Calculations on intermetallic La$_{4}$CoIr (space group Cmmm) with DFT (r2SCAN) yield an imaginary part of the interband dielectric function at 0.5 eV of 36, an imaginary part of the interband dielectric function at 0.75 eV of 28, an imaginary part of the interband dielectric function at 1 eV of 26, an imaginary part of the interband dielectric function at 1.25 eV of 33, an imaginary part of the interband dielectric function at 1.5 eV of 33 and an imaginary part of the interband dielectric function at 2 eV of 18.